Simulation summary

Task: estimate the r2SCAN+rVV10 result for NbRhGe (Pnma).
Answer: shear modulus 102 GPa and Young's modulus 267 GPa

Q: What does r2SCAN give for BaPd5 (P6/mmm)?
A: The shear modulus is 42 GPa and the Young's modulus is 112 GPa.

Task: estimate the r2SCAN result for Ba3Ga2N4 (Pnna).
Answer: shear modulus 32 GPa and Young's modulus 84 GPa

Task: estimate the r2SCAN result for Ce5CO4 (I4/m).
Answer: shear modulus 76 GPa and Young's modulus 183 GPa

Task: estimate the r2SCAN result for Ca5P8 (C2/m).
Answer: shear modulus 42 GPa and Young's modulus 100 GPa

Task: estimate the r2SCAN result for CaHf4N6 (C2/m).
Answer: shear modulus 95 GPa and Young's modulus 238 GPa

Q: What does r2SCAN give for VMo3 (Fm-3m)?
A: The shear modulus is 109 GPa and the Young's modulus is 287 GPa.

Task: estimate the r2SCAN result for Y2Ge2O7 (P4_32_12).
Answer: shear modulus 61 GPa and Young's modulus 161 GPa

Task: estimate the r2SCAN result for Ta16SiC8As7 (P-6m2).
Answer: shear modulus 140 GPa and Young's modulus 349 GPa

Q: What does r2SCAN give for Ta3NbW (C2/m)?
A: The shear modulus is 63 GPa and the Young's modulus is 173 GPa.

Q: What does r2SCAN+rVV10 give for NaHf3Te6 (C2/m)?
A: The shear modulus is 18 GPa and the Young's modulus is 43 GPa.

Q: What does PBEsol give for TiMo2AlC2 MAX phase?
A: The shear modulus is 140 GPa and the Young's modulus is 351 GPa.

Q: What does r2SCAN give for MgHf3N (Pm-3m)?
A: The shear modulus is 67 GPa and the Young's modulus is 174 GPa.

Task: estimate the r2SCAN result for Al15RhTi8O40 (Cm).
Answer: shear modulus 97 GPa and Young's modulus 251 GPa

Q: What does r2SCAN+rVV10 give for o'-P2O5 (Pnma)?
A: The shear modulus is 44 GPa and the Young's modulus is 101 GPa.
As measured, P2O5 (amorphous) has a shear modulus of 12.1 GPa and a Young's modulus of 31.1 GPa.

Q: What does r2SCAN give for HfIr2 (Cmmm)?
A: The shear modulus is 130 GPa and the Young's modulus is 335 GPa.

Q: What does r2SCAN give for ReGe2 (C2/m)?
A: The shear modulus is 104 GPa and the Young's modulus is 260 GPa.

Q: What does r2SCAN give for Ca5Rh14B10 (Fmmm)?
A: The shear modulus is 101 GPa and the Young's modulus is 258 GPa.

Task: estimate the PBEsol result for Mo2BC (Cmcm).
Answer: shear modulus 201 GPa and Young's modulus 504 GPa
As measured, it has a Young's modulus of 460 GPa (orthorhombic).

Task: estimate the r2SCAN result for Ba2CuSi (Amm2).
Answer: shear modulus 14 GPa and Young's modulus 37 GPa

Task: estimate the r2SCAN+rVV10 result for Sr3MgSi2O8 (C2/c).
Answer: shear modulus 68 GPa and Young's modulus 170 GPa

Task: estimate the r2SCAN+U result for Zn2CoTeO6 (C2/c).
Answer: shear modulus 54 GPa and Young's modulus 146 GPa

Q: What does r2SCAN give for Hf24Ge15Bi (Imm2)?
A: The shear modulus is 91 GPa and the Young's modulus is 225 GPa.

Q: What does r2SCAN give for Y2Ni2Cu (Immm)?
A: The shear modulus is 27 GPa and the Young's modulus is 74 GPa.